Computed values

[GGA-PBEsol] CuPdMg₃ in Cmcm, No. 63, neutral Mg vacancy (site 3 of 3), 30-atom simulation cell, with respect to the elemental phases: formation energy = 1.6 eV
[vdW-DF] CrB-type scandium monosilicide, Ti-on-Sc substitution, sublattice concentration 1/14 (remark: doubtful: it includes the strain energy of another functional's geometry): substitution energy = 0.5 eV
[r2SCAN+rVV10] Ga₄Cu₂NiSr in R-3m, No. 166, Co-on-Ni substitution, sublattice concentration 1/4: density of states within about 0.4 eV of the Fermi level = 0.358 states/eV per atom
[rev-vdW-DF2] CuPd₂Ta in P4/mmm, No. 123, (110)-oriented surface, 8.0 Å slab: calculated band gap = 0.0 eV
[SCAN+rVV10] Hf₂Ti₃C₂N₃ in R-3m, No. 166, W-on-Hf substitution, sublattice concentration 1/8: density of states within about 0.4 eV of the Fermi level = 0.324 states/eV per atom
[HSE] Fe₇Mn in I4/mmm, No. 139, (100)-oriented surface, 7.9 Å slab (remark: doubtful: it includes the strain energy of another functional's geometry): surface energy = 2.0 J/m2
[HSE] Ga₄La₉ in I4/m, No. 87, (001)-oriented surface, 7.6 Å slab: work function = 3.0 eV
[GAM] Sc₂MgGeO₆ in R3, No. 146 (remark: doubtful: it includes the strain energy of another functional's geometry): formation energy = -2.4 eV/atom
[r²SCAN] CuPtCo in I4mm, No. 107, (100)-oriented surface, 5.3 Å slab: magnetic moment = 0.8 μB/atom
[GGA-PBEsol] InLaPo₂ in Amm2, No. 38: bulk modulus = 48 GPa
[r²SCAN] titanium(II) sulfide in P-6m2, No. 187, Zr-on-Ti substitution, sublattice concentration 1/18: lattice constant a = 3.279 Å, lattice constant c = 3.227 Å, mean distance from the doped site to its 6 nearest neighbours = 2.544 Å, change in volume per atom = 1.324 %
[GGA-PBEsol] Pd₄MgSr₂Sb₃ in P-4m2, No. 115: formation energy = -0.8 eV/atom
[r²SCAN] Y₄SeS₄ in P-1, No. 2: lattice constant a = 3.947 Å, lattice constant b = 6.888 Å, lattice constant c = 8.798 Å, density = 4.264 g/cm³, mean distance to the nearest neighbour = 2.722 Å, mean distance from Se to its 6 nearest neighbours = 2.883 Å
[HSE] TiMo8 in C2/m, (010) surface, 4.4 Å film: calculated band gap = 0.0 eV
[LDA] Ga₆Ag₅Mg in C2/m, No. 12, (010)-oriented surface, 4.4 Å slab: work function = 4.8 eV
[HISS] Y2Pt6P in R-3m: calculated band gap = 0.0 eV
[BLYP] InSr₂BaO in P4/mmm, No. 123, neutral O vacancy, 30-atom simulation cell, with respect to the elemental phases (remark: doubtful: it includes the strain energy of another functional's geometry): formation energy = 6.7 eV
[LDA] ordered AlP₀.₂As₀.₂Sb₀.₆ in R3m, No. 160: hole mass (harmonic mean over directions) = 0.208 m_e
[r2SCAN+rVV10] Sc6Al2N in Fm-3m, Ga substituting for Al, 1 in 8: density of states within about 0.4 eV of the Fermi level = 0.821 states/eV per atom
[r²SCAN] hexagonal SnTi₃, Mn-on-Sn substitution, Mn doping level: 25% (remark: doubtful: the cells may be in different spin or electronic states, so their differences needn't come from the stated change): lattice constant a = 5.858 Å, lattice constant c = 4.778 Å, mean distance from the doped site to its 12 nearest neighbours = 2.921 Å, change in volume per atom = -0.446 %
[PBEsol+D3] GaAlP2 in P3m1, neutral H interstitial, 36-atom cell, from the pure elements (remark: doubtful: it includes the strain energy of another functional's geometry): formation energy = 1.8 eV
[HSE12s] nickel cyanamide in Cmcm, No. 63 (remark: doubtful): calculated widest gap near the Fermi level = 3.959 eV, calculated gap between filled and empty levels = 3.959 eV
[GGA-PBEsol] Li2MoOF5 in Cm, neutral Mo-on-Li antisite, 27-atom cell: net spin moment of the cell = 6 μB
[MEAM (force field)] CuPt₂ in Pnma, No. 62: volume = 14 Å³/atom